Q: What does PBEsol+DMFT give for MoCoPd2 (P4/mmm)?
A: The largest long-lived d-shell local moment in the paramagnetic state is 0.584 μ_B, the instantaneous d-shell moment (maximum over sites) is 1.911 μ_B and the quasiparticle mass enhancement is 1.452.

Q: What does PBEsol+DMFT give for WVO4 (I41md)?
A: The largest long-lived d-shell local moment in the paramagnetic state is 0.450 μ_B, the instantaneous d-shell moment (maximum over sites) is 1.608 μ_B and the quasiparticle mass enhancement is 1.426.

Q: What does PBEsol+DMFT give for CoAl6Ge2 (P-62m) (P-62m order with 50% unlike pairs)?
A: The largest long-lived d-shell local moment in the paramagnetic state is 0.002 μ_B, the instantaneous d-shell moment (maximum over sites) is 1.301 μ_B and the quasiparticle mass enhancement is 1.040.

Task: estimate the PBEsol+DMFT result for IrCo2PdGa4 (R-3m).
Answer: largest long-lived d-shell local moment in the paramagnetic state 0.556 μ_B, instantaneous d-shell moment (maximum over sites) 1.454 μ_B and quasiparticle mass enhancement 1.818

Q: What does PBEsol+DMFT give for Pd2Au3NiIn3 (P-62m) (at 5 GPa)?
A: The largest long-lived d-shell local moment in the paramagnetic state is 0.210 μ_B, the instantaneous d-shell moment (maximum over sites) is 0.983 μ_B and the quasiparticle mass enhancement is 1.364.

Q: What does PBEsol+DMFT give for PdTlSe (C2/m)?
A: The largest long-lived d-shell local moment in the paramagnetic state is 0.000 μ_B, the instantaneous d-shell moment (maximum over sites) is 0.846 μ_B and the quasiparticle mass enhancement is 1.008.

Task: estimate the PBEsol+DMFT result for LaRuIrAsP (C222).
Answer: largest long-lived d-shell local moment in the paramagnetic state 0.026 μ_B, instantaneous d-shell moment (maximum over sites) 1.450 μ_B and quasiparticle mass enhancement 1.034

Q: What does PBEsol+DMFT give for Hf4Mn (Ibam) (+1% biaxial strain in the (001) plane, other dimensions held)?
A: The largest long-lived d-shell local moment in the paramagnetic state is 0.619 μ_B, the instantaneous d-shell moment (maximum over sites) is 2.059 μ_B and the quasiparticle mass enhancement is 1.233.

Task: estimate the PBEsol+DMFT result for B20 RuGe (P213).
Answer: largest long-lived d-shell local moment in the paramagnetic state 0.067 μ_B and instantaneous d-shell moment (maximum over sites) 1.468 μ_B

Task: estimate the PBEsol+DMFT result for Ti2NbSiGe5 (C2).
Answer: largest long-lived d-shell local moment in the paramagnetic state 0.073 μ_B, instantaneous d-shell moment (maximum over sites) 1.726 μ_B and quasiparticle mass enhancement 1.099

Q: What does PBEsol+DMFT give for Sr2RhCdN (P4/mmm)?
A: The largest long-lived d-shell local moment in the paramagnetic state is 0.016 μ_B, the instantaneous d-shell moment (maximum over sites) is 1.145 μ_B and the quasiparticle mass enhancement is 1.032.

Q: What does PBEsol+DMFT give for Mn13CoIr2 (P4/mmm)?
A: The largest long-lived d-shell local moment in the paramagnetic state is 1.048 μ_B, the instantaneous d-shell moment (maximum over sites) is 2.310 μ_B and the quasiparticle mass enhancement is 2.179.

Task: estimate the PBEsol+DMFT result for Si3NbHf2N6 (P3m1).
Answer: largest long-lived d-shell local moment in the paramagnetic state 0.125 μ_B, instantaneous d-shell moment (maximum over sites) 1.619 μ_B and quasiparticle mass enhancement 1.054

Q: What does PBEsol+DMFT give for CrPt2Al (P4/mmm) (on the lattice of CrPt2Ga)?
A: The largest long-lived d-shell local moment in the paramagnetic state is 3.986 μ_B and the instantaneous d-shell moment (maximum over sites) is 4.126 μ_B.

Task: estimate the PBEsol+DMFT result for Heusler NbCo2Al (Fm-3m).
Answer: largest long-lived d-shell local moment in the paramagnetic state 0.571 μ_B, instantaneous d-shell moment (maximum over sites) 1.709 μ_B and quasiparticle mass enhancement 2.068

Q: What does PBEsol+DMFT give for ordered SrTa0.5Nb0.5NO2 (P4cc) (at 5 GPa)?
A: The largest long-lived d-shell local moment in the paramagnetic state is 0.018 μ_B and the instantaneous d-shell moment (maximum over sites) is 1.458 μ_B.

Task: estimate the PBEsol+DMFT result for CoPt4Ge3 (I4/mmm).
Answer: largest long-lived d-shell local moment in the paramagnetic state 1.385 μ_B, instantaneous d-shell moment (maximum over sites) 1.734 μ_B and quasiparticle mass enhancement 4.009

Q: What does PBEsol+DMFT give for AgCu2S2O10 (C2/m)?
A: The largest long-lived d-shell local moment in the paramagnetic state is 0.929 μ_B and the instantaneous d-shell moment (maximum over sites) is 1.009 μ_B.

Q: What does PBEsol+DMFT give for MnFe3Ni8 (Fmmm) (+4.5% shear strain between [001] and [010])?
A: The largest long-lived d-shell local moment in the paramagnetic state is 3.145 μ_B and the instantaneous d-shell moment (maximum over sites) is 3.404 μ_B.

Task: estimate the PBEsol+DMFT result for L12 FePt3 (Pm-3m) (+0.8% uniaxial strain along [111]) (remark: not the ground state).
Answer: largest long-lived d-shell local moment in the paramagnetic state 2.930 μ_B and instantaneous d-shell moment (maximum over sites) 3.066 μ_B

Q: What does PBEsol+DMFT give for Na2AuCoO4 (Pm) (at 6 GPa)?
A: The largest long-lived d-shell local moment in the paramagnetic state is 1.985 μ_B and the instantaneous d-shell moment (maximum over sites) is 2.163 μ_B.

Q: What does PBEsol+DMFT give for Y3Ru2In (P4/mmm) (+2% uniaxial strain along [100])?
A: The largest long-lived d-shell local moment in the paramagnetic state is 0.059 μ_B, the instantaneous d-shell moment (maximum over sites) is 1.458 μ_B and the quasiparticle mass enhancement is 1.080.

Task: estimate the PBEsol+DMFT result for tetragonal perovskite SrRuO3 (I4/mcm) (at 3 GPa).
Answer: largest long-lived d-shell local moment in the paramagnetic state 1.174 μ_B, instantaneous d-shell moment (maximum over sites) 1.834 μ_B and quasiparticle mass enhancement 2.522

Task: estimate the PBEsol+DMFT result for LaCoAs (I41md) (on the lattice of LaPtAs).
Answer: largest long-lived d-shell local moment in the paramagnetic state 0.824 μ_B, instantaneous d-shell moment (maximum over sites) 1.591 μ_B and quasiparticle mass enhancement 2.288